Calculated properties

compound  symmetry  functional  result
HfTiNb₂  #216  r2SCAN+SOC  orbital moments (spins along a, Hf) -0.013 μB; orbital moments (spins along a, Ti) -0.040 μB
WPt12Cu3  P4/mmm  DFT (r2SCAN)  unscreened plasma energy of free electrons 3.60 eV; least unscreened plasma energy over polarisations 3.04 eV; plasmonic quality −ε1/ε2 at 633 nm 0.62; sunlight absorbed by an opaque piece 28 %; daylight through a 10 nm film 17 %; width of hyperbolic range 0.00 eV
Ca₂Ir₃CuSn₄  #115  DFT (r2SCAN)  colour CIELAB (L*) 78; colour CIELAB (a*) 2; colour CIELAB (b*) 8; colour CIELAB (C*) 9
Ti₄AlC₂Sb  #187  DFT (r2SCAN)  bulk modulus 145 GPa
C14 Laves phase YRe₂  -  DFT (r2SCAN)  resistivity times mean free path along worst axis 15.1 ×10⁻¹⁶ Ω m²
Bi₂OF₄  #15  DFT (r2SCAN)  mean electron mass 1.20 m_e
NaYb(CO3)F2  Pnma  DFT (r2SCAN)  distance to the next valence band of its spin 0.00 eV; distance to the valence top of the other spin 0.14 eV
PdPt₇  #225  DFT (r2SCAN)  energy of formation -0.02 eV/atom